Calculated properties

- orthorhombic NiCo3B2 (Fmm2): DFT (PBEsol) formation enthalpy -0.30 eV/atom
- β-Si3N4, (0001) surface plane, thickness t = 5.9 Å: HSE06@PBE electron affinity χ 3.41 eV [expt.: Si3N4 (amorphous): electron affinity 2.1 eV]
- GaAlP2 (I-42d), neutral P-on-Ga antisite, 32-atom cell: DFT-LDA calculated energy separation between the highest filled and lowest empty states 0.000 eV
- tetragonal ordered Hf0.5Zr0.5GeO4 (I-4m2), neutral V_Ge (site 2 of 2), relative to the pure elements, supercell of 36 atoms: SevenNet-0 (machine-learned potential) ΔE_f 10.60 eV
- B4 MgO, neutral V_O, 36-atom cell, Mg-rich growth conditions: DFT (PBEsol) ΔE_f 0.82 eV
- tetragonal Ni2MgO4 (I41/a): DFT (PBE) average DOS within approximately ±0.4 eV of the Fermi level 0.410 states/eV per atom, electron spin polarization in an energy window around E_F 90.50 %, largest on-site spin moment 0.781 Bohr magnetons
- hexagonal Ga2CuAgO4 (P-6m2): DFT (PBEsol) volume 11.4 Å³ per atom
- monoclinic ordered Sn0.375Ge0.625S0.5Se0.5 (Pm), 2D sheet, 2 layers thick: GLLB-SC calculated energy gap 0.97 eV
- tetragonal ordered Sn0.5Si0.5C (I-42d), (110) surface plane, thickness t = 6.7 Å: DFT (PBE) electron affinity χ 4.47 eV
- Zn2SeTe (R3m), neutral Te-on-Se antisite, 28-atom cell, from the pure elements: DFT (r2SCAN) ΔE_f 0.48 eV
- ZrNbO4 (P-4m2), In substituting for Zr, 1 in 4: DFT (PBEsol) (remark: doubtful) average DOS within approximately ±0.4 eV of the Fermi level 0.415 states/eV per atom
- orthorhombic ordered W0.75Mo0.25SSe (Pmm2), neutral V_Se (next to 1 Mo and 2 W), relative to the pure elements, supercell of 24 atoms: PET-OMat-S+D3(BJ) (machine-learned potential) ΔE_f 3.11 eV